Sc₇In₃S₁₂ in Cm by r²SCAN+rVV10 → density 3.48 g/cm³, energy above competing phases 36 meV/atom, cohesive energy 5.20 eV/atom
LuAl3Te6 in P-31c, (30-31) surface by r²SCAN+rVV10 → surface energy 0.41 J/m2
CuZrTaS₅ in Cmc2₁ by DFT-HSE06 → theoretical band gap 0.68 eV
Cd₃₀SiSe₃₂ in P4̄3m by r²SCAN+rVV10 → shear modulus 14 GPa, Young's modulus 39 GPa
BaBeSiO₂F₄ in P2₁ by DFT-r2SCAN → volume 14.2 Å³/atom
ordered Co₃Ge₀.₅Si₀.₅ (0 0 1) in Pmmn, slab: large by DFT-r2SCAN → adsorption energy of O by r2SCAN 0.12 eV
Ag₃₇Bi₂ in P3̄ by DFT-r2SCAN (remark: with spin-orbit coupling) → energy above competing phases 31 meV/atom
magnesium silicon arsenide in Pna2₁ by r²SCANh → magnetic moment 0.00 μB/atom
TaRe₂Rh₃ in P2/c by DFT-r2SCAN → density 16.41 g/cm³, energy above competing phases 111 meV/atom, cohesive energy 6.90 eV/atom, states at Fermi level 0.54 per eV per atom
BaNbF₇ (1 1 0) in Pa3̄ by DFT-r2SCAN → ionization potential 9.01 eV
MgCdSi2P4 in Pc by r²SCAN+rVV10 → density 3.14 g/cm³, energy above competing phases 2 meV/atom, cohesive energy 3.78 eV/atom
LiGeNbO₅ in Pnma by DFT-HSE06 → theoretical least direct gap 5.43 eV